- Au (Fm-3m), cleavage on the (110) plane, with a stepped cut in a cell of 2.92 × 8.25 Å: r²SCAN (remark: not checked against measurements) relaxed work of separation (both faces together, for the lowest structure found in r2SCAN) 2.01 J/m²
- Ga2O3 (R-3c), cleavage on the (0001) plane, corundum-type structure, cut between atomic planes 0.60 Å apart, with Ga outermost on both sides: r2SCAN+rVV10 on r2SCAN geometries (remark: not checked against measurements) relaxed work of separation (both faces together, in the 1×1 cell) 2.92 J/m², rigid work of separation (both faces together, unrelaxed) 5.82 J/m², peak traction (in rigid separation, estimated at r2SCAN's peak opening) 39.9 GPa
- Mo (Im-3m, no. 229), cleavage along a (100) plane doped with Li at Mo sites, Li areal density 2.52 nm⁻², i.e. 1 per 4 in-plane primitive cells, uncharged cell, interlayer spacing 1.58 Å at the cut: RPBE on rescaled r2SCAN geometries (remark: not checked against measurements; may be of another magnetic state) relaxed work of separation (both faces together) 5.04 J/m²
- Sb (R-3m, no. 166), cleavage along the (01-12) plane, A7 structure, cleaved between atomic layers separated by 2.92 Å: r2SCAN+rVV10 on r2SCAN geometries (remark: not checked against measurements; may depend on the slab's thickness) relaxed work of separation (both faces together, in the 1×1 cell) 0.855 J/m²
- HfN (Fm-3m, no. 225), cleavage along the (111) plane, interlayer spacing 1.31 Å at the cut, N termination on one face and Hf on the other: PBEsol on rescaled r2SCAN geometries (remark: not checked against measurements; may be of another magnetic state) relaxed work of separation (both faces together, in the 1×1 cell) 6.18 J/m², rigid work of separation (both faces together, unrelaxed) 9.55 J/m², peak traction (in rigid separation, estimated at r2SCAN's peak opening) 58.0 GPa
- Ir (Fm-3m, no. 225), cleavage fracture along a (111) sheet of H_i defects, H areal density 5.21 nm⁻², i.e. 1 per 3 in-plane primitive cells, uncharged cell, interlayer spacing 2.22 Å at the cut: r²SCAN (remark: not checked against measurements) relaxed work of separation (both faces together) 3.70 J/m²
- Mg (P6_3/mmc, no. 194), cleavage along the (11-20) plane, bulk interplanar distance at the cut d = 1.59 Å: r2SCAN+rVV10 on r2SCAN geometries (remark: not checked against measurements) relaxed work of separation (both faces together, in the 1×1 cell) 1.84 J/m², rigid work of separation (both faces together, unrelaxed) 1.859 J/m², peak traction (in rigid separation, estimated at r2SCAN's peak opening) 8.64 GPa
- Rh (Fm-3m), cleavage through a sheet of Hf on Rh sites in the (111) plane, 4.0 Hf per nm² or 1 per 4 primitive cells of the plane, neutral cell, cut between atomic planes 2.19 Å apart: r²SCAN (remark: not checked against measurements; r2SCAN probably overstates the clean faces' magnetism) relaxed work of separation (both faces together) 4.61 J/m²